Simulation summary

- amorphous HfO2 with 6.7 OH per nm², etch step *Hf + *OH + HCl(g) → *Hf-Cl + H2O(g) (HCl turning OH into H2O), 1.19 nm² cell: r2SCAN+rVV10 (remark: one patch of a glass that a learned potential made; the saddle covers only a later part of the step) Hf-Cl separation at the saddle point (bond formed in the reaction) 3.44 Å, O-H separation at the saddle point (bond formed in the reaction) 1.09 Å, chlorine-hydrogen distance in the transition-state geometry, for the bond that breaks 1.72 Å, O–Hf distance at the saddle point, shorter of two bonds broken by the reaction 2.34 Å, r‡(O-Hf), longer of two cleaved bonds 2.36 Å, lower-bound estimate of the imaginary harmonic frequency at the transition state 44 cm^-1
- ZrSiO4 [No. 141], V_{O}–V_{O}, charge state -2: DFT (r2SCAN) (remark: the vacancy's electrons may be shared out unevenly) Bader partial charge q on one oxygen atom lying 4.1 Å from the defect center -1.49 e, Bader partial charge q on one oxygen atom lying 4.2 Å from the defect center -1.49 e
- C on O's site with added H near the interface of amorphous Al2O3 on bixbyite In2O3(001), 6.2 Å into the bixbyite In2O3 from interface 1: hybrid DFT (HSE06) (remark: one site in one model; a metastable level; this method missed its lab check) (+2/+1) charge-transition level measured from the valence-band top of bixbyite In2O3 2.25 eV, (0/-1) charge-transition level measured from the valence-band top of bixbyite In2O3 2.21 eV
- sinoite (Si2N2O), point defect N_{O}, M_tot = 2 μ_B at q = +1, M_tot = 1 μ_B at q = 0, metastable state at q = 0: DD-r2SCAN (+/0) charge transition level above the VBM 1.14 eV, (+/0) charge transition level below the CBM 6.90 eV
- adsorbate-free Al(111) surface, ordered monolayer of the carboxylic acid C19H38O2 (R-COOH → RCOO* + ½ H2, R = octadecyl), molecular coverage 4.15 nm⁻², 2 per periodic cell: rev-vdW-DF2 (remark: this kind of calculation missed its lab check) molecular layer thickness, taken as the vertical distance from the uncoated surface's top atom to the layer's top atom, H not counted 19.3 Å
- bare molybdenum (110) substrate, band of the C-H stretch of CH bonded to two C and Ru (5 modes per cell) at the reacting site after the step RuCp2 → Ru(C5H5)* + C5H5*, A_cell = 1.1 nm²: r2SCAN+rVV10 (remark: such values missed their lab check in r2SCAN+rVV10; the product may have lower forms) intensity-weighted band center in the harmonic approximation 3235 cm^-1, fundamental frequency in the Morse oscillator model 3110 cm^-1, harmonic wavenumber with deuterium substituted for hydrogen 2407 cm^-1
- amorphous Ga-Zn oxide (Ga:Zn = 1:2), O atom (bonded to 2 Ga and 1 Zn; 3.69 Å from the defect) at an O vacancy holding one H (charge -1; as H on metal; the missing O was bonded to 4 Zn; nearest metals Zn at 1.8 Å, Zn at 1.8 Å, Zn at 2.0 Å, Zn at 2.2 Å and Ga at 3.1 Å): LAK on r2SCAN geometries (remark: such values missed their lab check; a learned potential made the glass; it may ionize in a larger cell; metals trap two of the electrons, and in HSE06 such forms are almost never as stable as charge +1) NQCC C_Q for ¹⁷O 4.77 MHz
- an extra Zr atom in amorphous W2C, relaxed from the largest voids, mean over sites: DFT (r2SCAN) (remark: a learned potential made the glass) Bader effective charge of Zr at the easiest hop's saddle, positive for electron loss 1.60 e, VB(Zr) at the TS of the lowest-Ea hop 12.1 Å^3, magnetic moment of Zr at the easiest hop's saddle 0 Bohr magnetons, distance between Zr and the closest neighboring atom at the saddle point of the lowest-barrier jump 2.17 Å